Simulation summary

| Formula | System | Method | Remark | Initial-state energy on the reaction path, measured from the bare neutral site and isolated HF [eV] | E_FS relative to neutral site + HF(g) [eV] |
|---|---|---|---|---|---|
| regular network Al-O bond near the interface of a-SiO₂ with an a-Al₂O₃ overlayer | 0.6 Å into the amorphous Al2O3 from interface 1, total charge 0, reaction: among the atoms of Al-O + HF, a step that breaks Al-O, Al-O, Al-F and O-H and forms Al-F, Al-F, O-H and O-H | RPBE | one path at one site in one model; not checked against measurements | -0.42 | -0.32 |
| a regular As-As bond near the interface of Al2O3 on As-terminated GaAs(001) | 1.0 Å into the GaAs from interface 1, the upper As-terminated (001) face of GaAs against Al2O3, total charge 0, reaction: among the atoms of As-As + HF, a step that breaks As-H and forms As-H | HISS | one path at one site in one model; not checked against measurements | -2.12 | -1.53 |